Calculated properties

Task: estimate the LDA result for CdMg3O8Pb2 (space group R-3m, No. 166).
Answer: mixing enthalpy with respect to Fd-3m Cd2PbO4 and Fd-3m Mg2PbO4 25.82 meV atom⁻¹